[r²SCAN] barium magnesium platinum germanide BaMg2PtGe (space group #107): stiffness matrix element C11 = 102 GPa, stiffness matrix element C12 = 19.8 GPa, stiffness matrix element C13 = 47.1 GPa, stiffness matrix element C33 = 95.4 GPa, stiffness matrix element C44 = 25.1 GPa, stiffness matrix element C66 = 20.3 GPa
[r²SCAN] zinc tin oxide Zn2Sn3O8 (space group #12): stiffness matrix element C11 = 152 GPa, stiffness matrix element C12 = 101 GPa, stiffness matrix element C13 = 99.1 GPa, stiffness matrix element C22 = 309 GPa, stiffness matrix element C23 = 104 GPa, stiffness matrix element C33 = 262 GPa
[r2SCAN+rVV10] C16H13N3 (space group P-1): stiffness matrix element C11 = 17.9 GPa, stiffness matrix element C12 = 5.4 GPa, stiffness matrix element C13 = 9.0 GPa, stiffness matrix element C22 = 32.6 GPa, stiffness matrix element C23 = 6.8 GPa, stiffness matrix element C33 = 29.8 GPa
[r²SCAN] bismuth copper palladium sulfide BiCuPdS3 (space group #19): stiffness matrix element C44 = 19.2 GPa, stiffness matrix element C55 = 35.0 GPa, stiffness matrix element C66 = 33.1 GPa
[r²SCAN] MnPd4Pt intermetallic (space group #10): stiffness matrix element C44 = 55.8 GPa, stiffness matrix element C55 = 50.2 GPa, stiffness matrix element C66 = 68.6 GPa, stiffness matrix element C15 = -22.2 GPa, stiffness matrix element C25 = 20.5 GPa, stiffness matrix element C35 = -5.1 GPa
[r2SCAN+rVV10] Ge2Se6Sn (space group #15): stiffness matrix element C11 = 45.5 GPa, stiffness matrix element C12 = 17.8 GPa, stiffness matrix element C13 = 12.7 GPa, stiffness matrix element C22 = 29.0 GPa, stiffness matrix element C23 = 18.8 GPa, stiffness matrix element C33 = 36.8 GPa
[r²SCAN] rubidium beryllium fluoride RbBe2F5 (space group #5): stiffness matrix element C44 = 16.7 GPa, stiffness matrix element C55 = 20.7 GPa, stiffness matrix element C66 = 20.3 GPa, stiffness matrix element C15 = 5.8 GPa, stiffness matrix element C25 = -15.1 GPa, stiffness matrix element C35 = -0.9 GPa
[r2SCAN+U] zinc iron oxide Zn3Fe2O7 (space group #36): stiffness matrix element C11 = 274 GPa, stiffness matrix element C12 = 119 GPa, stiffness matrix element C13 = 148 GPa, stiffness matrix element C22 = 228 GPa, stiffness matrix element C23 = 117 GPa, stiffness matrix element C33 = 312 GPa